Crystal & Symmetry & Case & Method & Result \\
\hline
Zr2CSn MAX phase & No. 194 & (11-20)-oriented surface, 8.4 Å film & PET-MAD-S 1.6 (machine-learned potential) & surface energy γ 2.08 J m⁻² \\
ZnHfO3 & No. 161 & - & DFT-r2SCAN & volume 11.5 Å³/atom \\